We ran DD-PBE0 on oxygen vacancy in amorphous InGaZnO4 (cooling rate 3 K/ps) (averaged over samples) (remark: a learned potential made the glass; not checked against measurements; some of its traps are shallow in r2SCAN, and may ionise in a larger cell) and found that its (+2/0) charge transition level below the conduction band minimum, between the most stable site of each charge state is 0.16 eV.